PrRu2Si2 [I4/mmm] by DFT (r2SCAN) (remark: 4f levels left out) -> theoretical band gap 0.00 eV